First-principles data

crystal	system	method	remark	mean O 1s binding energy shift in the initial-state approximation, relative to the same atoms without the defect [eV]
amorphous InZnO_x (In/Zn = 1/2)	10 O atoms (those within 4 Å of the defect) at interstitial H (charge -1; as H on metal; nearest metals In at 1.9 Å, Zn at 2.0 Å, In at 2.2 Å, In at 3.2 Å and In at 3.2 Å)	r2SCAN	not checked against measurements; a learned potential made the glass; usually not the lowest form at this charge; without the cell's charged background, about 0.2 eV higher per unit of positive charge	-0.13
amorphous InGaO_x (In/Ga = 1/1)	11 O atoms (those within 4 Å of the defect) at an O vacancy holding one H (charge +1; as H on metal; the missing O was bonded to 1 In and 2 Ga; nearest metals Ga at 1.9 Å, Ga at 1.9 Å, In at 2.4 Å, In at 3.4 Å and Ga at 3.5 Å)	r2SCAN	not checked against measurements; a learned potential made the glass; without the cell's charged background, about 0.2 eV higher per unit of positive charge	0.23
amorphous InZnO_x (In/Zn = 5/1)	11 O atoms (those within 4 Å of the defect) at interstitial H (charge -1; as H on metal; nearest metals In at 1.8 Å, In at 1.9 Å, In at 3.0 Å, In at 3.5 Å and Zn at 3.6 Å)	r2SCAN	not checked against measurements; a learned potential made the glass; usually not the lowest form at this charge; without the cell's charged background, about 0.2 eV higher per unit of positive charge	-0.09